GaBP2 in P-4m2, (100) surface, 12.3 Å film by r2SCAN+rVV10 (remark: doubtful: it includes the strain energy of another functional's geometry) → surface formation energy 1.17 J m⁻²
HfZrN2 in P4/mmm, (110) surface, 6.9 Å film by DFT-PBE → surface formation energy 1.40 J m⁻²
rhombohedral TaSiC$_{2}$ in R3m, rhombohedral, (11-20) surface, thickness t = 4.8 Å by DFT-r2SCAN (remark: doubtful: it includes the strain energy of another functional's geometry) → surface formation energy 2.05 J m⁻²
CoAl2 in P-3m1, (11-20) surface, 6.9 Å film by DFT-PBEsol → surface formation energy 1.77 J m⁻²
griceite (lithium fluoride), (110) surface, thickness t = 21.3 Å by DFT-r2SCAN → surface formation energy 0.93 J m⁻² [experiment: LiF (Fm-3m): surface energy 0.34 J/m² (single crystal)]
hexagonal Sc$_{2}$Y$_{2}$Si$_{3}$ in P-6m2, hexagonal, (11-20) surface, thickness t = 9.4 Å by DFT-r2SCAN (remark: doubtful: it includes the strain energy of another functional's geometry) → surface formation energy 1.09 J m⁻²
rock-salt cadmium sulfide, (001) surface, thickness t = 5.4 Å by PET-OMat-S+D3(BJ) (machine-learned potential) → surface formation energy 0.51 J m⁻²
CdZnS2 in P3m1, (11-20) surface, 3.9 Å film by DFT-PBEsol → surface formation energy 0.33 J m⁻²
Ni2GeSi in Pmc21, (010) surface, 17.2 Å film by DFT-PBE → surface formation energy 1.92 J m⁻²
trigonal Fe$_{2}$Cr in P-3m1, trigonal, (10-10) surface, thickness t = 13.7 Å by PET-OMat-S (machine-learned potential) → surface formation energy 2.86 J m⁻²
NiP in Pbca, (010) surface, 6.9 Å film by MACE-MPA-0 (machine-learned potential) → surface formation energy 0.93 J m⁻²
tetragonal PdCoFe$_{2}$ in P4/mmm, tetragonal, (110) surface, thickness t = 5.7 Å by PET-OMat-S (machine-learned potential) → surface formation energy 2.00 J m⁻²
Sc2SeTe2 in P-6m2, (11-20) surface, 6.5 Å film by DFT-PBE → surface formation energy 0.56 J m⁻²
cubic rhodium in Fm-3m, cubic, (110) surface, thickness t = 5.3 Å by DFT-PBE (remark: doubtful: it includes the strain energy of another functional's geometry) → surface formation energy 2.53 J m⁻²
VNiSi in F-43m, (110) surface, 7.8 Å film by DFT (LDA) (remark: doubtful: it includes the strain energy of another functional's geometry) → surface formation energy 2.31 J m⁻²
cubic cesium hexafluoroaluminate, (110) surface, thickness t = 9.8 Å by DFT (LDA) (remark: doubtful: it includes the strain energy of another functional's geometry) → surface formation energy 0.42 J m⁻²
D022 NbPd3 in I4/mmm, (100) surface, 7.9 Å film by DFT-PBE → surface formation energy 2.04 J m⁻²
titanium dioxide-II in Pbcn, orthorhombic, (010) surface, thickness t = 11.0 Å by Buckingham (force field) → surface formation energy 1.85 J m⁻² [experiment: TiO2 (rutile, P42/mnm): mean surface energy 2.2 J/m² (anhydrous surface)]
orthorhombic TiHfN in Cmmm, orthorhombic, (010) surface, thickness t = 14.9 Å by DFT-PBEsol → surface formation energy 2.86 J m⁻²
rhombohedral Si$_{3}$C in R3m, rhombohedral, (11-20) surface, thickness t = 6.6 Å by PET-MAD-S 1.6 (machine-learned potential) → surface formation energy 1.05 J m⁻²
delta-tungsten mononitride, (11-20) surface, thickness t = 11.5 Å by WC (remark: doubtful: it includes the strain energy of another functional's geometry) → surface formation energy 2.03 J m⁻²
trigonal VTiZrN$_{3}$ in P3m1, trigonal, (11-20) surface, thickness t = 9.1 Å by DFT-r2SCAN → surface formation energy 2.39 J m⁻²
tetragonal TiGeSb in P4/nmm, tetragonal, (100) surface, thickness t = 7.4 Å by DFT-PBEsol → surface formation energy 1.44 J m⁻²
rhombohedral NiPd in R-3m, rhombohedral, (10-10) surface, thickness t = 4.6 Å by DFT-PBEsol → surface formation energy 2.05 J m⁻²